Compound & Space group & Functional & Result \\
\hline
GaAl$_{3}$N$_{4}$ (gallium aluminum nitride) & Pm & HSE06 & HSE06 hole DOS mass 2.47 m0; N$_{v}$*K* for holes (HSE06) 1.7; HSE06 hole effective mass along the lightest direction 1.36 m0; HSE06-calculated hole mass m$_{h}$ along the highest-mass direction 3.10 m0; HSE06 minimum direct VB1–VB2 splitting near the VBM 0.01 eV; assured p-type complexity factor at the HSE06 level 1.7 \\
δ-GaSe & P63mc & HSE06 with spin-orbit coupling where it matters, at 300 K & HSE06 hole DOS mass 0.66 m0 \\
AgCd$_{2}$GaO$_{4}$ (silver cadmium gallium oxide) & I$\bar{4}$2m & HSE06 with spin-orbit coupling where it matters, at 300 K & HSE06 hole DOS mass 7.49 m0 \\
NiAs-type beryllium selenide & - & HSE06 with spin-orbit coupling where it matters, at 300 K & HSE06 hole DOS mass 1.14 m0 \\